{"compound": "magnesium manganese vanadium oxide Mg6MnVO8", "space_group": "Fm-3m, cubic", "method": "r²SCAN+U", "maximum atomic magnetic moment μ_max [Bohr magnetons]": 4.17, "saturation magnetisation μ_0M_s [T]": 0.15, "energy of the lowest non-ferromagnetic order relative to the ferromagnetic state [meV per magnetic atom]": -29}
{"compound": "lead ruthenium oxide Pb3Ru3O10", "space_group": "P-3m1, trigonal", "method": "r2SCAN meta-GGA", "maximum atomic magnetic moment μ_max [Bohr magnetons]": 1.13, "saturation magnetisation μ_0M_s [T]": 0.00, "absolute spin polarisation at the Fermi level [%]": 0.00}
{"compound": "sodium iron sulfide Na2FeS3", "space_group": "P21, monoclinic", "method": "r2SCAN meta-GGA", "maximum atomic magnetic moment μ_max [Bohr magnetons]": 2.98, "saturation magnetisation μ_0M_s [T]": 0.00, "energy of the lowest non-ferromagnetic order relative to the ferromagnetic state [meV per magnetic atom]": -94.1}
{"compound": "lutetium hafnium vanadium oxide Lu3HfV4O12", "space_group": "P21/m, monoclinic", "method": "r2SCAN meta-GGA", "remark": "the magnetic order is undecided", "maximum atomic magnetic moment μ_max [Bohr magnetons]": 1.72, "saturation magnetisation μ_0M_s [T]": 0.00, "absolute spin polarisation at the Fermi level [%]": 0.00, "energy of the lowest non-ferromagnetic order relative to the ferromagnetic state [meV per magnetic atom]": -12}
{"compound": "cobalt ruthenium aluminum telluride Co2RuAl2Te", "space_group": "P4/nmm, tetragonal", "method": "r2SCAN meta-GGA", "maximum atomic magnetic moment μ_max [Bohr magnetons]": 1.32, "saturation magnetisation μ_0M_s [T]": 0.00, "absolute spin polarisation at the Fermi level [%]": 0.00, "energy of the lowest non-ferromagnetic order relative to the ferromagnetic state [meV per magnetic atom]": -39.9}
{"compound": "lead technetium oxide PbTcO3", "space_group": "Imma, orthorhombic", "method": "r2SCAN meta-GGA", "maximum atomic magnetic moment μ_max [Bohr magnetons]": 1.52, "saturation magnetisation μ_0M_s [T]": 0.00, "energy of the lowest non-ferromagnetic order relative to the ferromagnetic state [meV per magnetic atom]": -307}
{"compound": "Mo-Cr-Al compound MoCrAl4", "space_group": "F222, orthorhombic", "method": "r2SCAN meta-GGA", "maximum atomic magnetic moment μ_max [Bohr magnetons]": 2.98, "saturation magnetisation μ_0M_s [T]": 0.00, "absolute spin polarisation at the Fermi level [%]": 0.00, "energy of the lowest non-ferromagnetic order relative to the ferromagnetic state [meV per magnetic atom]": -107}
{"compound": "MnCr2O4", "space_group": "Fd-3m", "method": "r²SCAN+U", "maximum atomic magnetic moment μ_max [Bohr magnetons]": 4.02, "saturation magnetisation μ_0M_s [T]": 0.15, "energy of the lowest non-ferromagnetic order relative to the ferromagnetic state [meV per magnetic atom]": -25, "lab value": "saturation moment per atom = 0.171 μB (spinel, net moment below Curie temperature, conical spiral structure)"}
{"compound": "zirconium iridium oxide Zr24IrO47", "space_group": "P1, triclinic", "method": "r2SCAN meta-GGA", "maximum atomic magnetic moment μ_max [Bohr magnetons]": 0.37, "saturation magnetisation μ_0M_s [T]": 0.00, "energy of the lowest non-ferromagnetic order relative to the ferromagnetic state [meV per magnetic atom]": -2}
{"compound": "Ni-Pt compound Ni13Pt11", "space_group": "P-3m1, trigonal", "method": "r2SCAN meta-GGA", "maximum atomic magnetic moment μ_max [Bohr magnetons]": 1.01, "saturation magnetisation μ_0M_s [T]": 0.52, "absolute spin polarisation at the Fermi level [%]": 49, "energy of the lowest non-ferromagnetic order relative to the ferromagnetic state [meV per magnetic atom]": 37}
{"compound": "zirconium silver carbide Zr4AgC2", "space_group": "P63/mmc, hexagonal", "method": "r2SCAN meta-GGA", "remark": "the magnetic order is undecided", "maximum atomic magnetic moment μ_max [Bohr magnetons]": 0.08, "saturation magnetisation μ_0M_s [T]": 0.07, "absolute spin polarisation at the Fermi level [%]": 34}
{"compound": "FeAsO3", "space_group": "P21/c, monoclinic", "method": "r²SCAN+U", "maximum atomic magnetic moment μ_max [Bohr magnetons]": 3.87, "saturation magnetisation μ_0M_s [T]": 0.00, "energy of the lowest non-ferromagnetic order relative to the ferromagnetic state [meV per magnetic atom]": -41}